First-principles data

| crystal | symmetry | functional | result |
|---|---|---|---|
| C<sub>9</sub>H<sub>10</sub>ClFO<sub>2</sub>S | P-1 | r²SCAN+rVV10 | hole effective mass at 16° from the b axis 4.8 m_e; effective mass of holes at 22° to the a-axis 32 m_e; effective mass of holes at 17° to the ab-plane normal 47 m_e |
| YNbON<sub>2</sub> | Pmc2<sub>1</sub> | r2SCAN | a-axis hole mass m<sub>h</sub>,a 0.95 m_e; hole effective mass along [010] 1.3 m_e; m*<sub>h</sub>,∥c 1.4 m_e |
| GaWMoO<sub>6</sub> | Pc | r²SCAN+U | hole effective mass along [010] 7.4 m_e; m<sub>h</sub>* (18° from c) 8.7 m_e; m<sub>h</sub> at 18° to the (100) plane normal 8.9 m_e |
| Li<sub>3</sub>Tb<sub>2</sub>YSe<sub>6</sub> | C2/m | r2SCAN | m<sub>h</sub>* (⊥ ab plane) 0.35 m_e; a-axis hole mass m<sub>h</sub>,a 1.9 m_e; hole effective mass along [010] 1.9 m_e |